{"compound": "ZnAg4Ca5", "system": "(101) film, approximately 7 Å thick, {510} in cubic notation, with gold replacing the outermost silver", "method": "N12", "DOS near EF (about ±0.2 eV) [states/eV per atom]": 0.644}
{"compound": "CuGaAl", "space_group": "P4/nmm", "system": "(100) surface, 22.4 Å film", "method": "r2SCAN", "DOS near EF (about ±0.2 eV) [states/eV per atom]": 0.322}
{"compound": "Sn2MoO6", "space_group": "P42/mnm, #136", "system": "(001) surface plane, film thickness 19.4 Å", "method": "PBEsol", "DOS near EF (about ±0.2 eV) [states/eV per atom]": 0.243, "spin polarization P close to the Fermi level [%]": 13.13, "largest local magnetic moment (spin contribution) [Bohr magnetons]": 0.758}
{"compound": "Al2GaNiPd2Hf3", "system": "(010) film, ~12 Å thick ({10-10} of the parent hexagonal lattice)", "method": "PBEsol", "DOS near EF (about ±0.2 eV) [states/eV per atom]": 0.622}
{"compound": "Rh3Ta", "space_group": "R-3m, #166", "system": "(0001) surface plane, film thickness 11.0 Å", "method": "PBEsol", "DOS near EF (about ±0.2 eV) [states/eV per atom]": 0.966}
{"compound": "Ni2PtFe4Mn", "space_group": "Cm, #8", "system": "(010) surface plane, film thickness 6.8 Å", "method": "r2SCAN", "DOS near EF (about ±0.2 eV) [states/eV per atom]": 0.688, "spin polarization P close to the Fermi level [%]": -60.53, "largest local magnetic moment (spin contribution) [Bohr magnetons]": 4.165}
{"compound": "AlCu3Pt4", "space_group": "C2/m, #12", "system": "(100) surface plane, film thickness 9.9 Å", "method": "r²SCAN+SOC", "DOS near EF (about ±0.2 eV) [states/eV per atom]": 0.376}
{"compound": "TaHfSe2Te2", "space_group": "Cm, #8", "system": "sheet, number of layers: 3", "method": "GAM", "DOS near EF (about ±0.2 eV) [states/eV per atom]": 0.475}
{"compound": "Co2NbTe3", "space_group": "P21/m, #11", "system": "sheet, number of layers: 2", "method": "HSEsol", "DOS near EF (about ±0.2 eV) [states/eV per atom]": 0.121, "largest local magnetic moment (spin contribution) [Bohr magnetons]": 1.942}
{"compound": "Al4Co5W", "space_group": "P4/mmm, #123", "method": "HSE06", "DOS near EF (about ±0.2 eV) [states/eV per atom]": 0.160}
{"compound": "Cr2W3", "space_group": "P4/mmm, #123", "system": "(110) surface plane, film thickness 8.6 Å", "method": "r2SCAN", "DOS near EF (about ±0.2 eV) [states/eV per atom]": 0.878}
{"compound": "Au3Pd2Ca2", "space_group": "C2/m, #12", "system": "(001) surface plane, film thickness 6.4 Å", "method": "HSE06", "DOS near EF (about ±0.2 eV) [states/eV per atom]": 0.359}
{"compound": "PdRbF6", "space_group": "R-3m, #166", "system": "(11-20) surface plane, film thickness 3.9 Å", "method": "HSE03", "remark": "doubtful: the cells may be in different spin or electronic states, so their differences needn't come from the stated change", "DOS near EF (about ±0.2 eV) [states/eV per atom]": 0.563}
{"compound": "AgScAs2", "system": "(101) film, approximately 11 Å thick, indexed in the ordered unit cell, with Pd on the outermost Ag sites", "method": "r2SCAN", "DOS near EF (about ±0.2 eV) [states/eV per atom]": 0.415}
{"compound": "ordered Ta0.25Nb0.75Ru", "space_group": "P4/mmm, #123", "system": "(110) surface plane, film thickness 10.7 Å", "method": "HSE06", "DOS near EF (about ±0.2 eV) [states/eV per atom]": 0.674}
{"compound": "CuY3Mg3Ge2", "space_group": "P-62m, #189", "system": "(10-10) surface plane, film thickness 12.4 Å", "method": "WC", "DOS near EF (about ±0.2 eV) [states/eV per atom]": 0.492}